Q: What does MACE-MPA-0 (machine-learned potential) give for Nb2Ni2In in P4/mbm?
A: The wavenumber of the lowest-lying optical phonon at the Brillouin zone centre (negative if imaginary) is 90.68 cm-1.

Task: estimate the LDA result for SnLa2CaO6 in R-3, No. 148.
Answer: V/N 13.9 Å³ per atom

Task: estimate the HSE06+D3 result for CH3N3O2Se in P-1, No. 2.
Answer: computed lowest direct bandgap 5.204 eV

Task: estimate the CAM-B3LYP result for BaKAs in F-43m, No. 216.
Answer: computed lowest direct bandgap 4.561 eV, Voigt–Reuss–Hill shear modulus 13.09 GPa, isotropic Young's modulus in the Voigt–Reuss–Hill (VRH) scheme 33.34 GPa, elastic stiffness coefficient c11 48.02 GPa, elastic stiffness coefficient c12 12.87 GPa and elastic stiffness coefficient c44 10.73 GPa

Task: estimate the MACE-MPA-0 (machine-learned potential) result for TlSrO3 in Pm-3m, No. 221.
Answer: V/N 15.9 Å³ per atom

Q: What does PET-OMAD-S (machine-learned potential) give for Ni2YLaGe4 in Amm2, No. 38 (biaxially strained by +1.5% in the (001) plane, cell otherwise fixed)?
A: The E(ε) − E(0) is 4.862 meV atom⁻¹ and the avg. in-plane stress (+ = tension) is 2.828 GPa.

Task: estimate the PBEsol result for Sn2CrO6 in P42/mnm, No. 136.
Answer: E_f -1.78 eV/atom

Q: What does r2SCAN+D3(BJ) give for IrRbS2 in P-3m1, No. 164?
A: The E_f is -0.91 eV/atom.

Q: What does LDA give for Cu2Co5Ru in Immm, No. 71?
A: The average DOS within approximately ±0.2 eV of the Fermi level is 1.402 states/eV per atom, the degree of spin polarisation around EF is -43.79 % and the largest atomic spin magnetic moment is 1.438 μ_B.

In the lab, PbTe (Fm-3m) shows a shear modulus of 22 GPa (cubic, polycrystal, 293 K, isotropic average from single-crystal data), a Young's modulus of 58 GPa, a Poisson's ratio of 0.26, a longitudinal speed of sound of 2910 m/s (rock-salt, ultrasonic) and a transverse speed of sound of 1600 m/s (NaCl type).
Task: estimate the LDA result for rocksalt PbTe in Fm-3m, No. 225.
Answer: Voigt–Reuss–Hill shear modulus 29.86 GPa, isotropic Young's modulus in the Voigt–Reuss–Hill (VRH) scheme 74.48 GPa, total energy with respect to the NiAs structure type -46.52 meV atom⁻¹, VRH Poisson's ratio 0.247, polycrystalline longitudinal sound velocity 3.211 km/s and polycrystalline transverse sound velocity 1.861 km/s

Task: estimate the SG4 result for LaCaN in P4/nmm, No. 129 (remark: without LO-TO splitting).
Answer: highest Γ-point phonon frequency 400 cm-1

Q: What does r2SCAN give for BiNiAuSrSb in P4/nmm, No. 129?
A: The E_f is -0.52 eV/atom.

Q: What does LDA give for AlMo4Ti5 in P4/mmm, No. 123?
A: The V/N is 15.1 Å³ per atom.

Task: estimate the HSE06 result for FeHf2N in P63/mmc, No. 194.
Answer: magnetization M 0.31 Bohr magnetons per atom

Task: estimate the MACE-MPA-0 (machine-learned potential) result for La2Lu2In2O in I4/mmm.
Answer: Voigt–Reuss–Hill shear modulus 28.98 GPa, isotropic Young's modulus in the Voigt–Reuss–Hill (VRH) scheme 74.53 GPa, elastic stiffness coefficient c11 94.39 GPa, elastic stiffness coefficient c12 51.37 GPa, elastic stiffness coefficient c13 34.91 GPa and elastic stiffness coefficient c33 92.36 GPa

Task: estimate the PBEsol result for Co5Y2P2 in P4/mmm, No. 123.
Answer: V/N 13.5 Å³ per atom